First-principles data

- CsSnFBr2(010) slab (P2_1/m, #11), 8.7 Å thick: r2SCAN+D3(BJ)+SOC (remark: doubtful: it includes the strain energy of another functional's geometry) surface formation energy 0.21 J m⁻²
- Ru2AlSi(110) slab (P4/mmm, #123), 4.1 Å thick: r2SCAN WF 4.72 eV